Calculated properties

- monoclinic Fr2HgPo2 (space group C2/m): HSE06 computed minimum vertical gap between the valence and conduction bands 1.86 eV, computed Eg (with SOC) 0.96 eV, computed Eg^dir (with SOC) 1.28 eV
- orthorhombic W3O7F (space group Cmmm): r²SCAN+U computed Eg (with SOC) 0.00 eV
- monoclinic NaYb(BH4)4 (space group C2/c): HSE06 computed band gap 4.3 eV
- orthorhombic CuPdAsSe2 (space group Cmc21): r2SCAN bulk modulus K 92 GPa
- orthorhombic intermetallic SrLaMg6 (space group Amm2): r2SCAN interband ε2 at 3 eV 7.6, interband ε2 at 5 eV 3.3
- K2Rh2USe6 (space group C2/m): r²SCAN+rVV10 shifted to the HSE06 gap static index of refraction (electronic only) 2.77, optical permittivity ε_opt 7.65, refractive index at 589 nm 3.24, long-wavelength birefringence 0.449, birefringence at a wavelength of 589 nm 0.929, optical absorption edge at 1 μm⁻¹ (direct transitions only) 1.81 eV
- TiTaFe2 (space group P4/mmm): r2SCAN bare Drude plasma energy 4.84 eV, lowest plasmon frequency 16.85 eV, percentage of solar radiation absorbed by an opaque slab 44 %, T_vis of a 10 nm film 19 %, hyperbolic spectral bandwidth Δ(ħω) 0.00 eV, average imaginary part of the interband relative permittivity (800–2500 nm) 21
- orthorhombic zirconium aluminum nitride (Zr4AlN2) (space group Cmcm): r2SCAN bare Drude plasma energy 3.27 eV, smallest eigenvalue of the unscreened plasma frequency tensor 2.18 eV, lowest plasmon frequency 15.66 eV, percentage of solar radiation absorbed by an opaque slab 46 %, T_vis of a 10 nm film 27 %, hyperbolic spectral bandwidth Δ(ħω) 0.00 eV
- hexagonal LaHCl2 (space group P63/mmc): r²SCAN+rVV10 CBM effective mass 3.60 m_e
- cubic intermetallic Sc2AuGa (space group Fm-3m): r2SCAN wavelength at the reflectance minimum 610 nm, reflectance at the dip minimum 40 %
- tetragonal ordered Sr0.5Ca0.5SiP2 (space group I-4): r2SCAN Vzz at the Sr nucleus 5.46 ×10²¹ V/m², Sr-site field-gradient asymmetry parameter 0.00, modulus of the strontium nuclear quadrupole coupling e²Qq/h 40.3 MHz, position of the highest-frequency peak in the strontium NQR spectrum 6.71 MHz, Vzz at the Ca nucleus 3.48 ×10²¹ V/m², Ca-site field-gradient asymmetry parameter 0.00
- monoclinic lanthanum tin nitride (La5Sn3N) (space group C2/m): r2SCAN average Bader charge of La 1.43 e, average Bader charge of Sn -1.78 e, average Bader charge of N -1.80 e